| formula | symmetry | case | method | remark | prefactor A of the repulsive energy per unit length A/w² between steps a distance w apart [meV Å] |
|---|---|---|---|---|---|
| wolfram | Im$\bar{3}$m, No. 229 | step running along the [1$\bar{1}$0] direction on the (110) facet, no reconstruction, monolayer-high | r2SCAN+rVV10 on rescaled PBEsol geometries | not checked against measurements; not resolved from the numerical error | -202 |
| titanium | P6$_3$/mmc, No. 194 | close-packed step edges (alternating A/B) on the (0001) face, no reconstruction, monolayer-high | r2SCAN+rVV10 on rescaled PBEsol geometries | not checked against measurements; run without spin, though a magnetic state lies lower; fitted to a few narrow terraces | 412 |
| titanium mononitride | Fm$\bar{3}$m, No. 225 | close-packed B-type step (triangular microfacet) on the N-terminated (111) surface, no reconstruction, monolayer-high | RPBE on rescaled PBEsol geometries | not checked against measurements; a single point with large forces left, so relaxing it would change the energy; may include a rearrangement that the flat terrace's cell can't make; the unreconstructed terrace may be unstable against steps; fitted to a few narrow terraces | 3573 |
| NiSi2 | - | open step along [11-2] on the (111) surface, fluorite structure, unreconstructed, one layer high | PBEsol | not checked against measurements; not resolved from the numerical error | 8 |